{"formula": "clean Si(100)-p(2×2) with buckled dimers", "case": "Cl atom (bonded to Mo) of intact adsorbed MoCl5, surface coverage 0.85 nm⁻²", "xc": "r²SCAN on r²SCAN+rVV10 geometries", "remark": "may be in another magnetic state; at best metastable, as a reacted form is lower", "Cl Bader charge (ground state) [e]": -0.44}
{"formula": "H-passivated AlN(0001) (2×2) surface with N adatoms", "case": "neutral B atom on Al's site, 1.00 nm² surface cell", "xc": "r²SCAN+rVV10", "mean length of the B atom's bonds to the host (in the top atomic layer (a covered site)) [Å]": 1.64, "mean B-host bond length, fifth atomic layer [Å]": 1.67}
{"formula": "lanthanum-doped Hf0.5Zr0.5O2 in the polar Pca2_1 phase, La on 12.5% of cation sites with compensating V_O on 3.12% of O sites", "case": "epitaxially strained to the (111) plane of the polar phase at +2% biaxial strain, in its own lowest-energy orientation, single Hf14Zr14La4O62 SQS", "xc": "r²SCAN+rVV10", "remark": "not checked against measurements; the polar phase is strongly distorted; the best-oriented polar phase is strongly distorted", "relative energy with respect to the ferroelectric Pca2_1 film [meV per formula unit]": -3.1}
{"formula": "clean GaN(10-10) surface", "case": "surface Ga atom (bonded to 3 N, and to Cl of the adsorbate; 0.2 Å below the adsorbate-free surface's top heavy atom; one of 2 alike) beside reacted SiHCl3 (split into Cl2HSi (on Ga and N) and Cl (on Ga)), surface coverage 1.01 nm⁻²", "xc": "r²SCAN ΔSCF on r²SCAN+rVV10 geometries", "remark": "its lab check passed, but had no case like this; its calibration, in a metal, may not carry over; other products may be lower", "Ga 2p3/2 BE (vs. E_vac of the adsorbate-free surface, one-point calibration to experiment) [eV]": 1122.02}
{"formula": "hydroxylated wurtzite ZnO(0001) (5.6 bridging OH/nm²)", "case": "C atom (in C4H13N2Si; bonded to 3 H and N; one of 4 alike) of the adsorbed product of the step O-H* + SiH(NMe2)3 → O-SiH(NMe2)2* + HNMe2, surface coverage 0.92 nm⁻²", "xc": "r²SCAN ΔSCF on r²SCAN+rVV10 geometries", "remark": "not checked against measurements; the slab has an unscreened polarization field; the product may have lower forms", "ΔE_B(C 1s) relative to gas-phase 3DMAS (C bound to 3 H and N) [eV]": -1.63, "initial-state contribution to the C 1s core-level shift relative to C bonded to 3 H and N in gas-phase SiH(NMe2)3 [eV]": -0.35, "screening contribution to the C 1s binding-energy shift relative to C bonded to 3 H and N in tris(dimethylamino)silane vapour [eV]": -1.28}
{"formula": "a-HfO2-coated a-In3GaZn2O8", "case": "Hf atom (bonded to 6 O at 2.02 to 2.47 Å and 1 H at 2.33 Å; bonded to the added H; 4.5 Å into the amorphous HfO2 from the interface) at interstitial H (charge +1; 5.6 Å into the amorphous HfO2 from the interface) in a stack", "xc": "PBEsol ΔSCF on HSE06 geometries", "remark": "atoms' shifts narrowly missed their lab check; one small model of the interface; the frozen core made Hf's shifts 21% too large in test molecules", "Hf 4f core-electron binding energy shift (ΔCEBE), zeroed at the interior average of the amorphous HfO2 film without the defect [eV]": 0.54, "Hf 4f initial-state shift with respect to the average binding energy in the interior of the amorphous HfO2 without the defect [eV]": 0.55, "total minus initial-state Hf 4f BE shift, both measured from the mean line inside the amorphous HfO2 with the defect absent [eV]": -0.01}
{"formula": "hydroxyl-terminated monoclinic HfO2(-111) with 2.3 terminal and 2.3 bridged OH per nm²", "case": "band of the bend of OH bonded to two Hf (mixed with the Si-O stretch of O bonded to Hf and Si; the higher in wavenumber of 2 such; one mode per cell) at the reacting site after the step O-H* + SiMe3Cl → O-SiMe3* + HCl, cell area 1.3 nm²", "xc": "DFT (PBEsol)", "remark": "not checked against measurements; the product may have lower forms; rough, from few k-points", "IR band intensity per simulation cell (sum over both field directions parallel to the surface) [km/mol]": 120}
{"formula": "hydroxylated monoclinic ZrO2(001) surface (7.5 bridging OH/nm²)", "case": "surface Zr atom (bonded to 6 O, and to Cl of the adsorbate; 1.1 Å below the adsorbate-free surface's top heavy atom) beside the adsorbed product of the step O-H* + AlCl3 → O-AlCl2* + HCl, surface coverage 0.93 nm⁻²", "xc": "r²SCAN ΔSCF on r²SCAN+rVV10 geometries", "remark": "its lab check passed, but had no case like this; the product may have lower forms; less sure for a transition metal in a compound", "Zr 3d5/2 CLS relative to the substrate component [eV]": 0.00, "Zr 3d5/2 initial-state shift vs. the substrate line [eV]": -0.15, "final-state contribution to the Zr 3d5/2 core-level shift relative to the substrate peak [eV]": 0.15}
{"formula": "reaction TiCpCl3(g) + 2 SiCl4(g) + 13 H2(g) → TiSi2(s) + 5 CH4(g) + 11 HCl(g)", "xc": "rev-vdW-DF2", "remark": "this method missed its lab check, putting depositions too far uphill", "reaction energy (electronic) [eV]": 3.09, "Δ_rG at 200 °C, p_i = 1 bar for every gas [eV]": 3.42, "Δ_rG at 300 °C, p_i = 1 bar for every gas [eV]": 3.25, "Δ_rG at 400 °C, p_i = 1 bar for every gas [eV]": 3.11}
{"formula": "amorphous indium gallium zinc oxide (In:Ga:Zn = 2:1:3 in atomic ratio) with interstitial oxygen", "xc": "DD-PBE0", "remark": "a learned potential made the glass; not checked against measurements; it may sooner change its charge at some sites; a lower hop is often missed; the sites that gave a value needn't be typical", "standard deviation over sites of the lowest single-hop barrier (charge -2, the spare oxide ion moves on) [eV]": 0.48}
{"formula": "reaction RuO(cymene)* → Ru(cymene)* + O* on Ru(10-11)", "case": "cymene: p-cymene", "xc": "harmonic transition-state theory on RPBE//rev-vdW-DF2", "log10 k_b (s⁻¹ per site, unit coverages) at 300 °C": 0.4}
{"formula": "hydroxylated hexagonal La2O3(0001) (10.0 OH/nm²)", "case": "surface O atom (bonded to H and 3 La, and to Mo of the adsorbate; donating an H bond to Cl; 0.1 Å below the adsorbate-free surface's top heavy atom) beside intact adsorbed MoO2Cl2, surface coverage 0.83 nm⁻²", "xc": "r²SCAN on r²SCAN+rVV10 geometries", "remark": "one of several forms of this termination; the surface is metastable, as it has a lower form; partly dissociated, with a bond stretched by over 18%; a bond of the surface opens", "O Bader charge (ground state) [e]": -1.36}
{"formula": "amorphous In-Ga-Zn-O (In:Ga:Zn = 1:2:1)", "case": "In atom (bonded to 4 O; to 5 O without the defect; 2.37 Å from the defect) at an O vacancy (charge +2; the missing O was bonded to 1 In and 2 Ga; nearest metals Ga at 2.0 Å, In at 2.4 Å, Ga at 3.0 Å, Ga at 3.1 Å and Ga at 3.2 Å)", "xc": "LAK on r²SCAN geometries", "remark": "such values missed their lab check, which had only other elements; a learned potential made the glass", "¹¹⁵In quadrupolar coupling constant C_Q [MHz]": 293}
{"formula": "free-standing (101) slab of polar orthorhombic (Pca21) Hf0.5Zr0.5O2 with 8 cation layers", "case": "polarization along the c axis, alternating Hf/Zr layers, coverage of 1 NH3 per 37 Å² on each surface", "xc": "r²SCAN+rVV10", "remark": "not checked against measurements; it may have no barrier to the lower form; only metastable", "average nearest-neighbour bond length in cation plane 1 starting from the polarisation's positive face [Å]": 2.098, "average nearest-neighbour bond length in cation plane 2 starting from the polarisation's positive face [Å]": 2.121, "average nearest-neighbour bond length in cation plane 3 starting from the polarisation's positive face [Å]": 2.132, "average nearest-neighbour bond length in cation plane 4 starting from the polarisation's positive face [Å]": 2.126, "average nearest-neighbour bond length in cation plane 5 starting from the polarisation's positive face [Å]": 2.124, "average nearest-neighbour bond length in cation plane 6 starting from the polarisation's positive face [Å]": 2.131}
{"formula": "ferroelectric Pca2_1 ZrO2(001) film sandwiched between W(110) electrodes under short-circuit conditions", "case": "8 cation planes thick, bcc W strained to fit the film, abrupt single-domain model, polarization counted from cubic fluorite, with 1/2 H added for each outermost cation at its top interface, polarized toward the top interface, at the interface that the polarization points away from", "xc": "r²SCAN+rVV10", "remark": "not checked against measurements", "vertical distance between the outermost film cations and the electrode's surface plane [Å]": 2.79, "buckling of the interfacial electrode plane [Å]": 0.25, "electrode Bader charge (half nearest the interface) [e/nm²]": 3.07, "mean Bader charge on the outermost oxygen atoms of the film [e]": -1.26, "maximum height of the film's O atoms above its outermost cation plane [Å]": 1.40}
{"formula": "non-polar orthorhombic (Pbcn) HfO2 with Sr on 6.25% of the cation sites and W on 6.25% of the cation sites", "case": "stress-free, one quasi-random Hf28Sr2W2O64 cell", "xc": "HSE06 on r²SCAN+rVV10 geometries", "remark": "not checked against measurements", "relative energy (polar Pca2_1 phase = 0) [meV per formula unit]": -18.7}
{"formula": "reaction MoO2(acac)2* → MoO2(acac)* + acac* on Mo(321)", "case": "acac: acetylacetonate", "xc": "harmonic transition-state theory on RPBE//rev-vdW-DF2", "remark": "the barrier may be far too high, as the path may not begin at the reactant's lowest pose; no saddle, as the path falls straight to the products", "log10 of the forward rate constant in s⁻¹ at 200 °C": 13.0, "log10 of the forward rate constant in s⁻¹ at 300 °C": 13.1, "log10 of the forward rate constant in s⁻¹ at 400 °C": 13.1, "log10 k_b (s⁻¹ per site, unit coverages) at 300 °C": 1.0}
{"formula": "elementary step cyclo[C(CH2)CHCHCHCH]* + O* -> cyclo[C(CH)CHCHCHCH]* + OH* on the Rh(100) surface", "xc": "rev-vdW-DF2", "remark": "this method missed its lab check", "activation barrier with respect to the separately adsorbed reactants [eV]": 1.44}
{"formula": "reaction of GeF3-NHGe(OH)3 (a model cluster for the oxidized germanium nitride surface) with H2O2 in water that breaks the Ge–N bond without O–O cleavage", "case": "3 added explicit waters, c(etchant) = 1 mol/L, along the associative path", "xc": "ωB97M-V/SMD//B3LYP-D4", "remark": "this method missed its lab check; rough, as its top isn't a saddle", "overall free-energy barrier ΔG‡ (25 °C, largest climb from the reactants or any earlier minimum, even an off-pathway one) [kJ/mol]": 52.9, "log10 of the reaction rate per bond in 1/s from the Eyring equation at 25 °C with 1 M etchant": 3.5}
{"formula": "one molybdenum atom on an unsupported, defect-free monolayer of 1T-PtS2", "xc": "rev-vdW-DF2 on r²SCAN+rVV10 geometries", "remark": "the same calculation in r2SCAN+rVV10 missed its lab check; at its deepest site the atom has taken the place of one Pt, which it pushed off", "E_ads at the most favorable site, referenced to the isolated atom, positive for binding [eV]": 4.89}
{"formula": "zinc-blende boron nitride", "case": "O_N-H_i pair, charge +1, spin 1/2, about C3v symmetry, nucleus: O with 1 H at 1.14 Å and 3 B at 1.58 Å, part of the defect, 1.14 Å from the atom with the most spin", "xc": "DD-PBE0 on HSE06 geometries", "remark": "this charge is never the stable one", "¹⁷O hyperfine coupling (A_xx + A_yy + A_zz)/3 [MHz]": -179, "¹⁷O dipolar hyperfine coupling T (A∥ = a_iso + 2T) [MHz]": -42.5, "¹⁷O quadrupole coupling constant [MHz]": 2.35, "site spin magnetisation (Voronoi-cell integration) [electrons]": 0.228}
{"formula": "Ti–O bond cleavage by HF in the titanium silicate cluster model TiF3-OSi(OH)3 in aqueous solution", "case": "1 M etchant, 3 more waters treated explicitly, bond from the metal to the incoming group forms first", "xc": "r²SCAN-D4/SMD//B3LYP-D4", "remark": "this method missed its lab check; in ωB97M-V/SMD it lies below a neighboring minimum, so is no barrier from that side; includes the metal's uptake of water; the metal may hold too few waters; forms with a further bridge, which can be much lower, were left out", "Gibbs free energy of the second transition state (H transfer) relative to the separated reactants at 25 °C [kJ/mol]": -50.5}
{"formula": "beta-Ga2O3", "sg": "C2/m", "case": "Ca on Ga's site next to In on Ga's site, charge -1, on the Ga site with 6 O at 1.94 to 2.07 Å, atom: O with 2 Ga at 1.83 to 2.00 Å, 1 In at 2.17 Å and 1 Ca at 2.27 Å, 2.2 Å from the defect", "xc": "PBEsol ΔSCF on r²SCAN geometries", "remark": "such values missed their lab check", "O 1s XPS chemical shift vs. the equivalent site in the defect-free crystal [eV]": -0.80, "O 1s XPS chemical shift vs. the mean of all oxygen sites in the defect-free crystal [eV]": -0.69}
{"formula": "wurtzite Al0.67Sc0.33N(0001) thin-film capacitor with its top and bottom Pt(111) electrodes shorted together", "case": "8 cation planes thick, ordered alloy with zigzag chains of the rarer cation, fcc Pt strained to fit the film, abrupt single-domain model, with Mo in place of the metal of the electrode's first plane at its top interface, at the top electrode", "xc": "PBEsol with a finer k-mesh on r²SCAN+rVV10 geometries", "remark": "the same calculation in r2SCAN+rVV10 missed its lab check; an electrode reconstructed; includes any change in the interface's bonding", "change in electron Schottky barrier height on polarization reversal (P away from minus toward the electrode) [eV]": -0.62}